Computed values

Within HSE06 ΔSCF on r²SCAN+rVV10 geometries, a Cl atom (in Cl3Si; bonded to Si; one of 2 alike) of reacted SiCl4 (split into Cl3Si (on Hf and O) and Cl (on Hf)) on clean (001) face of HfO2 in the monoclinic phase (surface coverage 0.95 nm⁻²) (remark: its lab check passed, but had no case like this; the surface is metastable, as it has a lower form; includes a rearrangement of the slab; other products may be lower) is found to have a BE(Cl 2p3/2) relative to E_vac of the surface prior to adsorption (single-line experimental calibration) of 206.04 eV.
A Cl atom (bonded to Mo) of intact adsorbed MoCl5 on clean Si(100)-p(2×2) with buckled dimers (surface coverage 0.85 nm⁻²) was studied in r²SCAN ΔSCF on r²SCAN+rVV10 geometries (remark: its lab check passed, but had no case like this; may be in another magnetic state; at best metastable, as a reacted form is lower; less sure, as electrons probably drifted into a level that the hole pulls down), where its BE(Cl 2p3/2) relative to E_vac of the surface prior to adsorption (single-line experimental calibration) equals 203.65 eV.